Calculated properties

Sr-doped polar orthorhombic ZrO2 (Pca2₁) with Sr on 6.25% of cation sites and charge-compensating vacancies on 3.12% of O sites, epitaxially strained to the (111) plane of the polar phase at 0% biaxial strain, in its own lowest-energy orientation, single Zr30Sr2O62 SQS by r2SCAN+rVV10 => effective coordination number around Sr 6.2, mean bond distance of Sr to its bonded neighbours 2.455 angstrom, effective coordination number around Zr 6.5, mean bond distance of Zr to its bonded neighbours 2.139 angstrom, effective coordination number around O 3.3, mean bond distance of O to its bonded neighbours 2.142 angstrom